Crystal; Symmetry; System; Theory; Average volume per atom [Å3/atom]
Ba3HfTi2O9; Pmm2; (001) biaxial strain, ε = +0.8%; MACE-MPA-0 (machine-learned potential); 14.1